Simulation summary

rev-vdW-DF2 gives RuO(Me-amd) adsorbed on Ru(10-11) (Me-amd: N,N'-dimethylacetamidinate) a Ru-N bond length within the adsorbate of 2.11 Å and a Ru-O bond length within the adsorbate of 2.01 Å. r2SCAN gives an In atom (with a share of the trapped electrons; neighbours O at 2.10, 2.25 and 2.25 Å; nearest metal Zn at 2.67 Å; 2.65 Å from the defect) at interstitial H (charge -1; as a hydroxyl; nearest metals Zn at 2.5 Å, In at 2.5 Å, In at 2.5 Å, In at 2.7 Å and Zn at 2.9 Å) in amorphous In-Ga-Zn oxide (In:Ga:Zn = 4:2:3) (remark: such values missed their lab check, which had only other elements; a learned potential made the glass; it may ionize in a larger cell; metals trap two of the electrons, and in HSE06 such forms are almost never as stable as charge +1) a quadrupole coupling C_Q of ¹¹⁵In of -366 MHz and a field-gradient asymmetry η of 0.75. ωB97X-D3(BJ) predicts that gaseous Al(nBu)Cl2⁻ (doublet, anion of: butyldichloroaluminium) has a zero-point energy of 3.402 eV. r2SCAN+rVV10 predicts that adsorbed SO2 on the Si0.5Ge0.5(100)-2×1 surface with singly H-terminated dimers (one H per dimer atom) (coverage 0.82 per nm², intact) (remark: one random arrangement of the alloy) has a net Bader charge on the adsorbate of -0.10 e and a vacuum level shift on adsorption of 0.12 eV. r2SCAN+rVV10 predicts that a Cl atom (bonded to Ta; Cl-Ta 2.25 Å; one of 2 alike) of intact adsorbed TaCl5 on bare Si(100) in the p(2×2) buckled-dimer reconstruction (coverage 0.85 per nm²) (remark: partly dissociated, with a bond stretched by over 18%; at best metastable, as a reacted form is lower) has a height above the adsorbate-free surface's top heavy atom of 2.6 Å. HISS + transition-state theory with a kT/h prefactor predicts that an O vacancy near the interface of amorphous HfO2 on amorphous Al2O3 (5.5 Å into the amorphous HfO2 from interface 1, total charge +2, reaction: H in the O vacancy + H on a nearby anion → the vacancy + H2) (remark: one path at one site in one model; not checked against measurements) has a log10 of the zero-point-corrected reverse rate per second (at 125 °C) of 9.5 and a log10 of the zero-point-corrected reverse rate per second (at 400 °C) of 11.1. HSE06 on r2SCAN geometries predicts that an O atom (bonded to 1 In, 1 Ga and 1 Zn; to 2 In, 1 Ga and 1 Zn without the defect; 2.34 Å from the defect) at an O vacancy holding one H (charge +1; as H on metal; the missing O was bonded to 3 In and 1 Ga; nearest metals Ga at 2.1 Å, In at 2.2 Å, In at 2.3 Å, In at 2.6 Å and Zn at 3.6 Å) in amorphous In-Ga-Zn-O (In:Ga:Zn = 3:2:1) (remark: such values missed their lab check; a learned potential made the glass) has a quadrupole coupling C_Q of ¹⁷O of 5.89 MHz. transition-state theory on RPBE gives a single Cu adatom on the Co_0.75Pt_0.25 top layer of Co(0001) (remark: not checked against measurements; the added element's arrangement is assumed) a rate per path of hopping in the easiest direction (25 °C) of 6.6e+09 s⁻¹, a rate per path of hopping in the easiest direction (100 °C) of 1.9e+10 s⁻¹ and a rate per path of hopping in the easiest direction (250 °C) of 6.5e+10 s⁻¹. LDA predicts that a parallel bilayer of boron phosphide on WS2 sliding from AbA Bc to AbA Ca stacking (sites lettered from the bottom, anions in capitals, strained to a common lattice) (remark: not checked against measurements) has a lattice constant of 3.156 Å. rev-vdW-DF2 gives MgCp2 adsorbed on TiN(111), with a full layer of NH in the places of the next N (coverage 1.08 per nm², intact) (remark: not checked against measurements; an idealized termination) an adsorption energy (negative if bound) of -0.48 eV. CCSD(T)//ωB97X-D3(BJ) gives the gas-phase dissociation TiCl3(NHMe) → TiCl3 + NHMe (remark: not checked against measurements; some of this molecule's thresholds have a large triples correction) a bond dissociation energy at 0 K of 3.50 eV. r2SCAN+rVV10 predicts that WCl5 adsorbed on a full inhibitor layer of acetylacetone (enol) (bound by Hacac + OH* → C5H7O2* + H2O; 3.6 per nm²) on a-Al2O3 slab with 7.2 surface OH per nm² (1.11 nm² cell) (remark: one patch of a glass that a learned potential made; the slab has a lower form) has a shortest distance from the molecule's Cl to an inhibitor's H of 2.62 Å, a height of the precursor's W above the undisturbed layer's top heavy atom of 1.8 Å and a net Bader charge of the adsorbed molecule of -0.22 e. HSE06 predicts that Cr substituting for Al (CrAl) in magnesium aluminate spinel (remark: this method missed its lab check on levels) has a zero phonon line (electron capture at charge +1) of 5.70 eV, a relaxation energy (electron capture at charge +1) of 1.09 eV, a mean phonon energy (electron capture at charge +1) of 90 meV, a lower bound on the Huang Rhys factor (electron capture at charge +1) of 12.1, a classical barrier to nonradiative capture (electron capture at charge +1) of 4.89 eV and an emission peak if radiative (electron capture at charge +1) of 4.61 eV. PBEsol + Boltzmann transport with electron-phonon scattering gives LuPd2Sn in Fm-3m (remark: the same calculation in r2SCAN missed its lab check) a phonon-limited resistivity at 295 K of 42.7 μΩ cm and an electron mean free path at 295 K, as ρλ over the phonon-limited resistivity of 3.24 nm. HSE06 predicts that As on Si's site next to a vacancy of O in α-quartz SiO2 in P3221 (net spin 1 μB at charge 0 and 0 μB at charge -1) (remark: such values missed their lab check) has a relaxation energy (charge 0, from the geometry of charge -1) of 1.53 eV, a Huang Rhys factor (charge 0, from the geometry of charge -1) of 56, an effective phonon energy (charge 0, along the 0/-1 configuration coordinate) of 22 meV, a relaxation energy (charge -1, from the geometry of charge 0) of 1.60 eV, a Huang Rhys factor (charge -1, from the geometry of charge 0) of 53 and an effective phonon energy (charge -1, along the 0/-1 configuration coordinate) of 25 meV. HSE06 at r2SCAN's lattice gives B on C's site next to Be on C's site in C in Fd-3m (charge 0, nearly C3v symmetry, atom: the defect's B, with 3 C and 1 Be as neighbours) a single-atom (Einstein) wavenumber (stiffest axis, with all other atoms held) of 1052 cm-1. rev-vdW-DF2 predicts that Al(CH3CH(CH2)CH3)2Br* → Al(CH3CH(CH2)CH3)2* + Br* on the Al-terminated Al3Ta(110) surface has a Al-Br distance in the transition state (breaking bond) of 5.46 Å, a magnitude of the transition state's imaginary frequency (rigid slab) of 17 cm-1, a net Bader charge on the adsorbate in the transition state of -1.10 e and a zero-point correction to the forward barrier of -0.03 eV. r2SCAN predicts that Ag migration by the vacancy mechanism in W in Im-3m (on W's site, paired with a vacancy of W) has a Bader charge of Ag (at the transition state) of -0.44 e, a magnetic moment of Ag (at the transition state) of 0.0 μB, a relaxation volume (at the transition state) of -3.6 Å³ and a shortest Ag-W distance (at the transition state) of 2.70 Å. HSE06 predicts that a single Ni atom adsorbed on free-standing pentagonal PdSe2 monolayer (remark: such sites, shapes and spins missed their lab check) has a net spin moment (charge +1) of 1 μB, a distance from the Ni atom to its nearest neighbour, Se (charge +1) of 2.21 Å, a height of the Ni atom above the sheet's outer atomic plane (charge +1) of 0.30 Å, a Bader charge of the Ni atom (charge +1) of 0.58 e, a net spin moment (charge 0) of 2 μB and a distance from the Ni atom to its nearest neighbour, Se (charge 0) of 2.23 Å. ωB97M-V//ωB97X-D3(BJ) gives gaseous NiCp2 (name: bis(cyclopentadienyl)nickel) (remark: the singlet is spin-contaminated, so the true gap is probably about twice this) an electronic energy of the singlet relative to the triplet of 0.45 eV. LDA on r2SCAN+rVV10 geometries predicts that an unsupported 6-cation-layer ZrO2 (100) slab cleaved from the antipolar Pbca phase (indexed on a 10.1 × 5.3 × 5.1 Å cell, at +3% biaxial strain, bare) (remark: not checked against measurements; it may have no barrier to the lower form; only metastable) has a surface energy (mean of both faces, relative to the equally strained crystal) of 1.74 J/m2, an energy relative to the bulk monoclinic (P21/c) phase without strain of 658.1 meV per cation and a magnitude of the difference between its faces' vacuum levels of 0.00 eV. r2SCAN gives a Ga atom (bonded to 4 O; 3.53 Å from the defect) at interstitial H (charge +1; as a hydroxyl; nearest metals In at 2.5 Å, In at 2.7 Å, Ga at 3.0 Å, In at 3.2 Å and In at 3.3 Å) in amorphous In-Ga-Zn oxide (In:Ga:Zn = 1:4:1) (remark: such values missed their lab check; a learned potential made the glass) a quadrupole coupling C_Q of ⁷¹Ga of 27.1 MHz and a field-gradient asymmetry η of 0.87. r2SCAN+rVV10 predicts that SnS-structured monolayer SnTe (at +1% biaxial strain, relaxed from a polar start) (remark: not checked against measurements) has a lattice constant along the armchair axis of 4.651 Å, a lattice constant along the zigzag axis of 4.546 Å, a thickness between its outer atomic planes of 3.00 Å, a polar displacement of the metals along the armchair axis of 0.269 Å, an in-plane 2D polarization of 249 pC/m and an effective charge of a metal atom over its polar displacement of 6.1 e. transition-state theory on optB88-vdW//r2SCAN+rVV10 (no better than guessing on published processes) gives the initial uptake of tricarbonyl(2,3-dimethylbutadiene)ruthenium after the inhibitor butanethiol (100 Pa; a full layer wherever it stays) on bare Cu(111) versus methylated amorphous SiO2 (a model of SiOCH), with 2.8 Si-CH3 and 1.4 OH per nm² (precursor at 10 Pa) (remark: r2SCAN+rVV10 missed its lab check on sticking probabilities; first steps on ideal surfaces, not a film's selectivity; one patch of a glass that a learned potential made; the limits are for a further step that takes 1 s or no time; the slab may have a lower form; this approach missed its lab check on selectivity; uptake on Cu(111) is rough; uptake on SiOCH may be too low) a lower limit of log10 of the uptake rate on Cu(111) over that on SiOCH (250 °C) of -35.5 and a upper limit of log10 of the uptake rate on Cu(111) over that on SiOCH (250 °C) of -33.7.